Computed values

Formula & Space group & Theory & Result \\
\hline
ilmenite-type zinc metasilicate & - & rigid-ion Morse (force field) & shear modulus (Hill average) 80.95 GPa; Young's modulus (Hill average) 213.9 GPa; elastic constant C11 378.7 GPa; elastic constant C12 166.2 GPa; elastic constant C13 83.62 GPa; elastic constant C33 376.6 GPa \\
H2InCrO4 & Pm & MACE-MPA-0 (machine-learned potential) & shear modulus (Hill average) 78.00 GPa; Young's modulus (Hill average) 196.2 GPa; Poisson's ratio (Hill average) 0.258; longitudinal speed of sound in a polycrystal 6.760 km/s; transverse speed of sound in a polycrystal 3.863 km/s; elastic Debye temperature 608.9 K \\